DFT results

Compound  Space group  System  Method  Remark  Result
amorphous oxide with a metal composition of In:Ga:Zn = 1:1:2  -  Ga atom (bonded to 4 O; 2.43 Å from the defect) at interstitial H (charge -1; as H on metal; nearest metals Ga at 1.7 Å, Zn at 1.8 Å, Zn at 2.3 Å, Ga at 2.4 Å and Ga at 3.5 Å)  r2SCAN meta-GGA  such values missed their lab check; a learned potential made the glass; usually not the lowest form at this charge  quadrupole coupling C_Q of ⁷¹Ga 16.6 MHz; field-gradient asymmetry η 0.19
complex of sulfur with a Si dangling bond (back-bonded to 2 Si + 1 O) in the near-interface region of HfO₂ on Si(001)  -  0.5 Å into the Si from interface 1, the upper (001) face of Si against HfO2  HISS  one site in one model; a lower structure may be missing; the passivant also bonds to other atoms; the defect moves or rebonds away from this site; the same calculation in HSE06 missed its lab check  transition level above valence band of Si (+1/-1) 0.45 eV
HfZrO4  Pc  Ta on Hf's site next to Y on Hf's site, polar orthorhombic phase, Hf and Zr in alternate (001) planes, charge +1, spin 1/2, about C1 symmetry, nucleus: O with 2 Hf at 2.06 to 2.11 Å and 1 Zr at 2.18 Å, 2.71 Å from the atom with the most spin  r2SCAN on HSE06 geometries  a lower, rearranged state exists; in a test radical the isotropic part was over 25% off the all-electron value  isotropic ¹⁷O hyperfine coupling a -9.94 MHz; axial ¹⁷O hyperfine coupling b (A∥ = a + 2b) -10.4 MHz
β-phase ZrF₄(100)  -  ligand transfer F* + SiHCl(CH3)2 → Cl* + SiHF(CH3)2, which hands Cl to a top Zr atom (originally bonded to 6 F), 1.54 nm² cell  HSE06-D3(BJ)//r2SCAN+rVV10  not checked against measurements  energy of the most strongly bound state found (relative to the separated reactants) -1.20 eV; reaction energy (from the most strongly bound state found to the separated products) 1.07 eV
IrO2  P42/mnm  Zn migration by the vacancy mechanism, on Ir's site, paired with a vacancy of Ir  optB86b-vdW on r2SCAN geometries  not checked against measurements; a structure wasn't relaxed in its final electronic state; activation energies built on it missed their lab check  migration barrier (along [1-10]) 4.03 eV; upper bound on the migration barrier (within the (110) plane) 4.64 eV; upper bound on the migration barrier (in all three dimensions) 4.86 eV; top of the highest hop in which the guest moves (above the lowest guest-vacancy pair) 2.07 eV
diamond cubic Si  Fd-3m  Ag on Si's site next to interstitial H, charge 0, spin 1, about C3v symmetry  DD-PBE0 on HSE06 geometries  not fully relaxed  net spin on all the Ag atoms 0.25 electrons; net spin on all the H atoms 0.04 electrons; net spin on all the Si atoms 1.72 electrons
β-Si₃N₄(0001), surface coverage 6.0 NH₂ nm⁻² and 6.0 NH nm⁻²  -  reaction Cr(CO)6 → Cr(CO)5* + CO (neutral ligand's displacement), 1.50 nm² cell  rev-vdW-DF2//r2SCAN+rVV10  not checked against measurements  activation barrier (from the adsorbed state) 1.57 eV; transition-state energy (relative to the separated reactants) 1.24 eV; reverse barrier (from the adsorbed products) 0.87 eV; overall barrier (largest rise from any state to a later one, desorption included) 1.57 eV
gas-phase abstraction Cu(Me-amd) + H → Cu(CH₃NC(CH₃)NCH₂) + H₂  -  Me-amd: N,N'-dimethylacetamidinate  transition-state theory with Eckart tunneling on PBE0-D3(BJ)//ωB97X-D3(BJ)  not checked against measurements; in ωB97M-V at 300 °C it's limited by collisions, so only an upper bound; overstated, as the saddle lies below the reactants  log10 of the rate constant in cm³ molecule⁻¹ s⁻¹ (100 °C, high-pressure limit) -8.7; log10 of the rate constant in cm³ molecule⁻¹ s⁻¹ (200 °C, high-pressure limit) -8.6; log10 of the rate constant in cm³ molecule⁻¹ s⁻¹ (300 °C, high-pressure limit) -8.6; log10 of the rate constant in cm³ molecule⁻¹ s⁻¹ (400 °C, high-pressure limit) -8.5
amorphous Ga-Zn-O with Ga:Zn = 1:5  -  O atom (bonded to 4 Zn; 3.74 Å from the defect) at interstitial H (charge +1; as a hydroxyl; nearest metals Zn at 2.3 Å, Zn at 2.5 Å, Zn at 2.5 Å, Zn at 2.6 Å and Zn at 2.7 Å)  r2SCAN meta-GGA  such values missed their lab check; a learned potential made the glass  quadrupole coupling C_Q of ¹⁷O 1.64 MHz; field-gradient asymmetry η 0.38
cobalt  Fm3̄m  in tension along [100], other stresses relaxed  DFT (PBEsol)  past the first instability in PBEsol  shortest Co-Co distance (among the unstrained crystal's neighbours, at the highest stress) 2.29 Å; longest Co-Co distance (among the unstrained crystal's neighbours, at the highest stress) 2.88 Å
bare Si0.5Ge0.5(100), with buckled dimers (p(2×2))  -  Cl atom (bonded to Si; Cl-Si 2.20 Å) of intact adsorbed Si2Cl6, coverage 0.82 per nm²  PBEsol ΔSCF on r2SCAN+rVV10 geometries  its lab check passed, but had no case like this; one random arrangement of the alloy; at best metastable, as a reacted form is lower  core-level Cl 2p3/2 binding energy (from the vacuum level of the adsorbate-free surface, calibrated to one measured line) 203.15 eV
monoclinic ZrO2  P21/c  Se on O's site, on the O site with 4 Zr neighbours at a mean 2.21 Å, net spin 0 μB at charge +6 and 1 μB at charge +5, in a metastable form at charge +6  HSE06 hybrid DFT  it has rearranged away from the named sites; one charge is never the lowest (negative U); an unsure charge correction; such values missed their lab check  relaxation energy (charge +6, from the geometry of charge +5) 1.93 eV; relaxation energy (charge +5, from the geometry of charge +6) 3.07 eV